Ba4Nb3O10 (I4/mmm) by r2SCAN → real relative permittivity (n² − k²) at 633 nm -0.07, imaginary dielectric function ε2(633 nm) 0.38
CoFe₄Ge₂ (R3̄m, No. 166) by r2SCAN → real relative permittivity (n² − k²) at 633 nm -1.3
Co₅Si₃ (P6₃/mcm, No. 193) by r2SCAN → real relative permittivity (n² − k²) at 633 nm 4.6
PuGa (Immm) by r2SCAN → real relative permittivity (n² − k²) at 633 nm -1.8